Compound, Symmetry, Theory, Absorption of a small sphere in water (400 to 700 nm) [μm²/μm³], Absorption of a small sphere in water (700 to 1350 nm) [μm²/μm³]
AlBa2OSr, P4/mmm, r2SCAN+rVV10, 28, 8.7
AgGa2YZn, I-4m2, r2SCAN, 18, 6.5
Mg5Rh6Zr, Cmmm, r2SCAN, 19, 6.6
CuPd6Ti, P4/mmm, r2SCAN, 9.7, 3.6
B3Mo3Rh, Cmcm, r2SCAN, 12, 3.2
SSeSn4Te2, P2/m, r2SCAN+rVV10, 8.4, 1.7
C3Si3Ti2V4, C2/c, r2SCAN, 13, 6.5
CrMn2Pt, P4/mmm, r2SCAN, 12, 3.3
La2Te3Y, Immm, r2SCAN+rVV10, 21, 22
CuScZnZr, F-43m, r2SCAN, 20, 7.3
Mn7AuN2, P4/mmm, r2SCAN, 14, 5.3
AlBaMgPt, R3m, r2SCAN, 32, 5.7
La3Zn2Ge4, C2/m, r2SCAN, 15, 5.1
Ir2Mg2Sn, C2/c, r2SCAN, 14, 5.2
In4IrPd3, P4/mmm, r2SCAN, 24, 6.9
Ga5MgPd, P4/mmm, r2SCAN, 8.7, 2.1
C4Nb3Ti, Cmmm, r2SCAN, 14, 9.6
BiMgZr6, Amm2, r2SCAN, 14, 4.2
CoHfIr, Imma, r2SCAN, 11, 3.3
BaSrMg2, Cm, r2SCAN, 33, 6.6
Ca3Pd2Pt, P4/mmm, r2SCAN, 35, 3.6
OSc3Zn, Cmcm, r2SCAN, 24, 7.6
ZnGa6Sn, P4/mmm, r2SCAN, 2.2, 0.72
Cu4Si6Zr3, I4/mmm, r2SCAN, 13, 4.4
AuSc2, Pnma, r2SCAN, 17, 5.3
Hf2InPd9, P4/mmm, r2SCAN, 8.8, 2.6
Ca4In3, R-3, r2SCAN, 27, 5.6
Sc2Ag, Cmcm, r2SCAN, 25, 7.6
Au3Sc4Sn, R-3m, r2SCAN, 16, 11
GaIrV6, Amm2, r2SCAN, 9.9, 2.8
Y3Ge2, P4/mbm, r2SCAN, 16, 6.0
Ca3Au7Ga4, C2/m, r2SCAN, 20, 4.5